Computed values

rhombohedral ordered Si0.5Ge0.3Sn0.2 (R3m), +1.5% (0001) biaxial strain by PBEsol -> density of states within about 0.2 eV of the Fermi level 0.046 states/eV per atom
monoclinic Sn2Ni3Sb2 (Cm), biaxially strained by +3% in the (001) plane, cell otherwise fixed by PBEsol -> density of states within about 0.2 eV of the Fermi level 0.461 states/eV per atom, energy relative to the unstrained cell 23.13 meV/atom, mean in-plane stress, positive in tension 6.508 GPa
Zr3Nb2N5 (R-3m), at 3 GPa by PBE -> density of states within about 0.2 eV of the Fermi level 0.344 states/eV per atom
monoclinic MnVTa2 (P2/m), biaxially strained by +2% in the (001) plane, cell otherwise fixed by PBE -> density of states within about 0.2 eV of the Fermi level 1.042 states/eV per atom, mean Fermi velocity 3.540 10⁵ m/s, energy relative to the unstrained cell 15.83 meV/atom, mean in-plane stress, positive in tension 8.131 GPa